Compound, Space group, Method, Remark, Enthalpy of mixing ΔH_mix from the I4/mcm end members KHCl₂ and RbHCl₂ [meV/atom]
RbKH2Cl4, I422, LDA, doubtful: it includes the strain energy of another functional's geometry, 4.271